Task: estimate the PET-OMat-S (machine-learned potential) result for MgLi2SiTe4 (I-42m).
Answer: enthalpy of formation -0.63 eV/atom